First-principles data

## Zn2Cd4TeS5 (space group C2)
LDA results
mixing energy relative to Cd2ZnTe3 and Cd2ZnS3 in the C2 structure: 20.43 meV atom⁻¹